- 4H-SiC [P63mc], B on C's site, 4H polytype, quasi-cubic (k) C site, neutral, 1 unpaired electron, averaged over directions: PBEsol (partly with r2SCAN force constants) + T-matrix and Boltzmann transport (remark: the same calculation in r2SCAN missed its lab check; leaves out scattering by the defect's spin or reorientation; rough, as its electronic state depends on the k-points; the force constants are rough; sensitive to a small gap between the defect's levels) lattice heat conductivity for 1 × 10¹⁷ defects per cubic centimetre at 300 K 425 W/mK, lattice component of the thermal conductivity at 300 K with 1 × 10¹⁸ defects per cm³ 420 W/mK, lattice thermal conductivity at 300 K for a defect concentration of 1 × 10¹⁹ cm⁻³ 380 W/mK, k_ph (300 K, defect conc. 1e20 cm⁻³) 233 W/mK